Simulation summary

compound & system & method & remark & s-like net spin within the atom's PAW radius [electrons] & spin-up minus spin-down p occupancy of the atom's PAW sphere [electrons] & on-site d spin population (PAW sphere) [electrons] \\
\hline
amorphous InGaZnO₄ & Ga atom (neighbours O at 1.79, 1.84 and 1.85 Å; nearest metal Zn at 2.97 Å; 2.17 Å from the defect) at an O vacancy holding one H (charge 0; as H on metal; the missing O was bonded to 2 Ga and 2 Zn; nearest metals Zn at 1.7 Å, Zn at 2.0 Å, Ga at 2.2 Å, Ga at 2.4 Å and Zn at 3.4 Å) & LAK on r2SCAN geometries & a learned potential made the glass; this form is never the stable one in HSE06 & 0.035 & 0.071 & 0.019 \\